Computed values

Task: estimate the DFT (r2SCAN) result for rhombohedral phosphorus.
Answer: superconducting gap variation across the Fermi surface (r2SCAN, SOC-corrected where applicable) 119 %, intrinsic London penetration depth from r²SCAN, with any correction for spin-orbit coupling 76 nm, ξ_0 (clean limit, r2SCAN + any SOC correction) 636 nm, electron–phonon coupling constant times mean square phonon energy (r2SCAN, including any spin–orbit correction) 367 meV² and ω_log (r2SCAN, with any SOC correction) 21.1 meV

Q: What does DFT (r2SCAN) give for omega-phase zirconium?
A: The superconducting gap variation across the Fermi surface (r2SCAN, SOC-corrected where applicable) is 40 %, the intrinsic London penetration depth from r²SCAN, with any correction for spin-orbit coupling is 62 nm, the ξ_0 (clean limit, r2SCAN + any SOC correction) is 178 nm, the electron–phonon coupling constant times mean square phonon energy (r2SCAN, including any spin–orbit correction) is 149 meV² and the logarithmic average phonon frequency ω_log is 14.9 meV.